Relaxed structures from a DFT study of Mo on Ti's site in SrTiO3 (I4/mcm)

They can include metastable forms, forms that only their symmetry keeps from distorting, and reference structures, such as a clean host or a free molecule. Many lattices were held, and may come from another functional. Learned potentials proposed many of the starting structures, and made any amorphous part.

A supercell with the defect (1 Mo, 78 O, 26 Sr and 25 Ti atoms, charge +2), relaxed in r2SCAN:
130
Lattice="11.0356 -5.5178 0 8.2767 8.2767 3.913 -2.7588 2.759 11.7386" pbc="T T T"
Sr 5.514 2.747 1.948
O 8.264 -2.725 1.96
Sr 11.019 -2.717 1.98
O 5.495 -0.052 1.962
Sr 2.786 -0.008 1.988
Sr 8.263 0.012 1.951
O 11.003 -0.046 1.969
O 2.742 2.791 1.961
O 9.595 -4.191 3.868
Ti 8.269 -2.759 3.869
O 4.158 -1.425 3.948
O 6.926 -1.341 3.946
O 12.444 -1.337 3.946
Ti 5.515 -0.002 3.9
Ti 11.028 0.002 3.906
O 4.072 1.329 3.897
O 9.59 1.335 3.899
O 15.113 1.33 3.894
O 1.306 1.416 3.855
O 6.827 1.432 3.887
O 12.348 1.426 3.891
Ti 2.724 2.729 3.899
Ti 13.809 2.732 3.902
Ti 8.274 2.753 3.901
Mo 19.293 2.753 3.915
O 6.935 4.208 3.945
Ti 5.467 5.45 3.904
Ti 11.074 5.466 3.922
O 9.538 6.863 3.885
O 6.843 6.983 3.869
O 9.681 -1.431 3.964
O 4.17 4.086 3.963
O 9.682 4.098 3.954
O 15.221 4.07 3.964
O 12.45 4.196 3.952
O 8.236 8.206 5.831
O 8.251 -2.825 5.882
Sr 11.033 -2.749 5.867
Sr 2.757 -0.01 5.874
O 5.509 0.026 5.879
Sr 8.27 0.009 5.853
O 11.018 0.036 5.886
Sr 13.771 -0.009 5.872
O 2.717 2.697 5.871
Sr 5.508 2.737 5.871
O 8.25 2.716 5.877
Sr 11.024 2.742 5.873
O 13.76 2.707 5.881
Sr 16.496 2.748 5.897
Sr 8.262 5.466 5.9
Sr 13.781 5.515 5.879
O 5.518 5.577 5.866
O 10.999 5.57 5.867
Ti 8.274 -2.753 7.749
O 6.838 -1.438 7.822
O 9.586 -1.353 7.812
Ti 5.51 -0.007 7.807
Ti 11.028 0.002 7.819
Ti 2.751 2.752 7.808
Ti 8.265 2.755 7.814
Ti 13.779 2.761 7.817
O 1.317 4.091 7.81
O 6.833 4.094 7.803
O 12.345 4.097 7.801
O 4.077 4.172 7.78
O 9.591 4.177 7.804
O 15.109 4.177 7.799
Ti 5.501 5.51 7.811
Ti 11.021 5.518 7.821
O 9.669 6.947 7.846
O 1.391 1.329 7.871
O 6.912 1.331 7.867
O 12.426 1.334 7.895
O 4.158 1.408 7.863
O 9.671 1.411 7.862
O 15.189 1.415 7.857
O 6.92 6.857 7.864
Ti 8.253 8.265 7.896
Sr 8.261 0.042 9.743
Sr 0.027 2.76 9.746
O 8.263 -2.704 9.841
O 5.5 -0.067 9.8
O 10.981 -0.073 9.806
Sr 2.747 -0.004 9.757
O 2.74 2.794 9.789
Sr 5.504 2.766 9.763
O 8.258 2.786 9.792
Sr 11.022 2.772 9.766
O 13.787 2.811 9.798
Sr 2.757 5.518 9.764
O 5.484 5.467 9.783
Sr 8.258 5.5 9.786
O 11 5.481 9.786
Sr 13.772 5.521 9.761
Sr 5.494 8.26 9.773
O 8.255 8.332 9.783
Ti 5.453 0.044 11.712
Ti 11.06 0.055 11.727
O 4.054 1.308 11.713
O 9.57 1.298 11.729
O 1.279 1.435 11.711
O 6.822 1.403 11.716
O 12.337 1.42 11.708
Ti 2.722 2.779 11.724
Ti 8.26 2.755 11.727
Ti 13.806 2.783 11.727
Ti 5.503 5.509 11.721
Ti 11.017 5.515 11.724
O 4.063 6.845 11.722
O 9.578 6.846 11.723
O 6.826 6.933 11.701
O 12.348 6.93 11.715
O 9.654 -1.477 11.807
O 6.96 -1.362 11.786
O 4.15 4.083 11.778
O 9.675 4.077 11.778
O 15.196 4.094 11.817
O 1.388 4.173 11.775
O 6.909 4.165 11.768
O 12.429 4.174 11.772
Ti 8.26 8.273 11.77
O 6.906 9.692 11.798
O 13.763 2.714 13.711
Sr 11.014 2.762 13.686
Sr 8.264 5.497 13.683
Sr 13.738 5.515 13.655
O 5.502 5.554 13.7
O 11.015 5.558 13.706
Sr 5.502 8.224 13.664
O 8.235 8.231 13.707
